Simulation summary

Q: What does G₀W₀@r2SCAN give for cubic Ca6TiO8 (Fm-3m)?
A: The computed least direct gap by G0W0 with spin-orbit coupling is 6.07 eV and the computed excess of the least direct gap over the band gap by G0W0 with spin-orbit coupling is 0.00 eV.

Task: estimate the G₀W₀@r2SCAN result for trigonal AlSiCN (P3m1).
Answer: computed least direct gap by G0W0 with spin-orbit coupling 1.94 eV and computed excess of the least direct gap over the band gap by G0W0 with spin-orbit coupling 0.00 eV